Computed values

formula & symmetry & case & method & result & observed \\
\hline
cubic indium phosphide & No. 216 & - & DFT-HSE06 & computed energy band gap 1.37 eV & band gap 1.34 eV (zinc blende, 300 K) \\
B4N3As & P3m1 & +2.4% biaxial strain in the (0001) plane & BLYP & density of states N(E) averaged over approximately E$_{F}$ ± 0.2 eV 0.067 states/eV per atom; strain energy per atom 13.63 meV per atom; direction-averaged in-plane stress σ$_{ip}$ (positive for tension) 11.02 GPa & - \\
ZrTiCo$_{2}$Cu$_{2}$In$_{2}$ & No. 115 & - & MACE-MPA-0 (machine-learned potential) & elastic stiffness constant C$_{44}$ 58.42 GPa; Poisson's ratio (Hill) 0.366; longitudinal sound velocity v$_{l}$ (polycrystalline) 4.821 km s⁻¹; transverse sound velocity v$_{t}$ of the polycrystalline aggregate 2.215 km s⁻¹; Debye temperature from elastic constants 299.0 K & - \\
SrPbF$_{6}$ (strontium hexafluoroplumbate) & No. 148 & - & DFT-HSE06 & computed E$_{g}$^dir 5.180 eV & - \\